In4SbAs3 (P-43m) / G₀W₀@HSE06 with spin-orbit coupling / E$_{inv}$ (G0W0, negative for inverted bands): 0.07 eV / energy margin of the topological classification (G0W0): 0.07 eV
Sr$_{4}$As$_{2}$O (I4/mmm), element: O / r²SCAN, harmonic / softest optical mode frequency at the Γ point (r2SCAN, negative for an unstable mode): 49 cm^-1 / r2SCAN frequency of the highest-lying Γ phonon before the LO-TO correction: 357 cm^-1 / lowest cell-doubling phonon frequency (r2SCAN, negative if imaginary): 16 cm^-1 / frequency of the most unstable phonon mode from r2SCAN (negative, or 0 if all modes are stable): 0 cm^-1 / r²SCAN maximum phonon frequency ω$_{max}$: 451 cm^-1 / r²SCAN mean phonon frequency: 139 cm^-1
V$_{2}$ZrK$_{2}$O$_{8}$ (P$\bar{3}$) / r²SCAN+U / shear modulus G: 18 GPa / Young's modulus: 46 GPa
Ba2Bi2O5 (P21/c) / Boltzmann equation in r²SCAN / r2SCAN BTE coherent share of κ$_{lat}$ at 300 K: 32.15 % / κ$_{ph}$ anisotropy ratio (max/min, 300 K, r2SCAN-BTE): 1.58 / 300 K lattice thermal conductivity (LTC) in the lowest-κ direction from r2SCAN Boltzmann transport calculations: 1.01 W m⁻¹ K⁻¹ / average relative linewidth ⟨Γ/ω⟩ at 300 K from the r2SCAN phonon Boltzmann equation: 6.42 % / avg. lattice thermal conductivity (LTC) at 300 K with the r2SCAN meta-GGA: 1.28 W m⁻¹ K⁻¹
Ru$_{3}$Cr (P6$_{3}$/mmc) / r2SCAN / B$_{0}$: 243 GPa
Sc$_{3}$SiC$_{3}$ (Cmcm) / r2SCAN / density: 3.56 g/cm^3 / decomposition energy (negative if stable): 11 meV per atom / E$_{coh}$: 6.27 eV/atom / total density of states (TDOS) at E$_{F}$: 0.25 per eV per atom
Zr$_{2}$Ge (I4/mcm), (112) slab / r2SCAN / surface energy γ: 1.96 J m-2
FeCsF$_{3}$ (C2/c) / r²SCAN+U / B$_{0}$: 57 GPa
SrGe(BO3)2 (R-3) / Boltzmann equation in the hybrid HSE06 / wave-like tunneling fraction of κ$_{L}$ at 300 K from the Boltzmann transport equation with HSE06: 2.48 % / lattice thermal conductivity anisotropy ratio κ$_{max}$/κ$_{min}$ at 300 K (BTE, HSE06): 1.73 / smallest eigenvalue of κ$_{lat}$ (HSE06, phonon BTE, T = 300 K): 6.43 W m⁻¹ K⁻¹ / average phonon broadening relative to mode frequency at 300 K from the BTE with the HSE06 hybrid functional: 1.30 % / average lattice thermal conductivity at 300 K (HSE06): 9.54 W m⁻¹ K⁻¹
ordered CdTe$_{0.25}$S$_{0.75}$ (R3m) / r2SCAN / high-frequency dielectric constant ε$_{∞}$ (r2SCAN): 6.50
InGd$_{3}$O$_{6}$ (R$\bar{3}$), temperature: 300 / Boltzmann equation in PET-OMat, on a structure that the potential relaxed and DFT didn't (remark: without scattering by spins) / κ$_{lat}$ along the b axis at 300 K from the phonon Boltzmann equation with a machine-learned potential: 8.20 W m⁻¹ K⁻¹ / c-axis phonon thermal conductivity κ$_{ph}$ at T = 300 K (Boltzmann transport equation, MLFF): 7.31 W m⁻¹ K⁻¹
ordered Ge$_{0.25}$Si$_{0.75}$Te (R3m) / r²SCAN+rVV10 (remark: without scattering by electrons) / phononic thermal conductivity κ$_{ph}$ parallel to the crystallographic a axis at 300 K from the BTE at the r2SCAN level: 5.13 W m⁻¹ K⁻¹ / b-axis lattice thermal conductivity at 300 K from the Boltzmann transport equation with r2SCAN: 5.13 W m⁻¹ K⁻¹ / c-axis κ$_{lat}$ at 300 K from first-principles Boltzmann transport (r²SCAN): 3.87 W m⁻¹ K⁻¹ / directionally averaged lattice thermal conductivity κ$_{l}$ at 300 K for a monoisotopic composition (Peierls–Boltzmann equation, r2SCAN): 4.82 W m⁻¹ K⁻¹ / r2SCAN-BTE phonon thermal conductivity at 300 K, maximised over all directions: 5.13 W m⁻¹ K⁻¹
hexagonal yttrium indium oxide (P6$_{3}$cm) / r²SCAN, from the elastic constants / polycrystalline longitudinal sound velocity: 6.40 km/s / shear-wave speed in the polycrystal: 3.29 km/s / elastic Debye temperature: 454 K
ZnTiN2 (Pna21) / DD-r²SCANH with spin-orbit coupling / E$_{g}$^dir − E$_{g}$ (DD-r2SCANH): 0.41 eV
BiTi$_{3}$Te (P2$_{1}$/m) / r²SCAN, for the best-conducting or the mean polarisation / lowest plasmon energy (best-conducting or mean polarization): 17.26 eV
BiBaBS$_{4}$ (C2/m), (100) slab / r2SCAN / ionization potential: 5.58 eV